First-principles data

RPA+rSE@PBEsol//r2SCAN+rVV10 gives SiH4 on Cl-terminated Si(111), all top-layer Si dangling bonds capped by Cl (coverage 0.87 × 10¹⁴ cm⁻², molecular state) (remark: not checked against measurements) an adsorption energy (negative if bound) of -0.14 eV.